DFT results

Compound; Symmetry; Functional; 450 nm reflectance [%]; 550 nm reflectance [%]; 633 nm reflectance [%]; 650 nm reflectance [%]
orthorhombic Pt5Sn2Y; Immm, orthorhombic; r2SCAN; 50; 53; 55; 55
CaZrAs; P4/nmm; r2SCAN; 33; 30; 43; 43
orthorhombic AgAuLa2; Pmc2_1, orthorhombic; r2SCAN; 42; 57; 62; 62
tetragonal Rh2TeY5; I4/mcm, tetragonal; r2SCAN; 44; 46; 49; 49
Ba4CaB3N6; Im-3m; r2SCAN; 12; 9; 11; 12
Sr3In2Al2; Immm; r2SCAN; 45; 46; 51; 53
tetragonal DyGeTi; P4/nmm, tetragonal; r2SCAN; 51; 45; 47; 46
HfTa5Ru6; Cmmm; r2SCAN; 55; 50; 49; 49
tetragonal Al2BaZn2; I4/mmm, tetragonal; r2SCAN; 53; 57; 55; 56
cubic CoZn7; Fm-3m, cubic; r2SCAN; 62; 68; 66; 66
tetragonal Al3CuPd12; P4/mmm, tetragonal; r2SCAN; 58; 63; 64; 63
monoclinic Au4SrZn; C2/m, monoclinic; r2SCAN; 59; 72; 72; 73
tetragonal GaIr2Nb; I4/mmm, tetragonal; r2SCAN; 54; 52; 52; 53
hexagonal IrLi; P-6m2, hexagonal; r2SCAN; 58; 49; 41; 40
YScSbTe; R3m; r2SCAN+rVV10; 35; 37; 35; 35
cubic Al4Au4Sr3; I-43m, cubic; r2SCAN; 58; 58; 59; 59
BiZrSi2O8; I-4m2; r2SCAN; 9; 14; 11; 12
CrCo2Zn2; I4/mmm; r2SCAN; 60; 57; 57; 56
Pt7SnGe2; I4/mmm; r2SCAN; 57; 59; 58; 59
hexagonal Al6La2Zn3; P-62m, hexagonal; r2SCAN; 63; 61; 63; 61
tetragonal Ga4InPd3Sr2; P-4m2, tetragonal; r2SCAN; 56; 63; 67; 68
rhombohedral PdPt4Zn2; R-3m, rhombohedral; r2SCAN; 58; 63; 68; 69
EuAs2O6; P-31m; r2SCAN; 10; 8; 6; 6
tetragonal PdPt9Zn2; P4/mmm, tetragonal; r2SCAN; 62; 71; 74; 74
tetragonal La2Rh4SbSn3; P-4m2, tetragonal; r2SCAN; 42; 48; 47; 48
tetragonal Hf4NiZn; P4/mcc, tetragonal; r2SCAN; 46; 57; 60; 61
trigonal Br2CdH2O2Yb; P3m1, trigonal; r2SCAN+rVV10; 11; 12; 12; 11
cubic Ga3RhSc; Pm-3m, cubic; r2SCAN; 47; 51; 51; 50
rhombohedral La2PtTe; R3m, rhombohedral; r2SCAN+rVV10; 34; 26; 19; 21
rhombohedral BaIrSb2; R-3m, rhombohedral; r2SCAN+rVV10; 37; 39; 35; 34
cubic P6Rh7Y4; Im-3m, cubic; r2SCAN; 46; 55; 47; 46
hexagonal PdRhSn; P6_3/mmc, hexagonal; r2SCAN; 46; 50; 51; 52